DFT results

Calculations on the gas-phase dissociative ionization e⁻ + TiMeF2 → TiF2⁺ + CH3 + 2 e⁻ with PBE0-D3(BJ)//ωB97X-D3(BJ) (remark: not checked against measurements) yield a thermochemical threshold at 0 K of 10.61 eV.